Calculated properties

orthorhombic K2Se (space group Pnma, orthorhombic); r2SCAN+rVV10; density ρ 2.62 g cm⁻³; energy above the lowest-energy combination of other phases -171 meV/atom; cohesive energy 2.81 eV per atom [experiment: K2Se (Fm-3m): cohesive energy = 2.7 eV per atom (heats of formation); K2Se (cubic, Fm-3m): density = 2.29 g/cm³ (298 K)]
In2V2O7 (space group C2/m); r2SCAN+U; density ρ 5.02 g cm⁻³; energy above the lowest-energy combination of other phases 26 meV/atom
tetragonal FeRh3 (space group I4/mmm, tetragonal); r2SCAN; density ρ 11.24 g cm⁻³; energy above the lowest-energy combination of other phases 38 meV/atom; cohesive energy 5.33 eV per atom; total DOS at the Fermi energy 0.92 per eV per atom
rhombohedral Sc2MnFe3 (space group R-3m, rhombohedral); r2SCAN; density ρ 5.79 g cm⁻³; energy above the lowest-energy combination of other phases 75 meV/atom; cohesive energy 4.30 eV per atom; total DOS at the Fermi energy 0.89 per eV per atom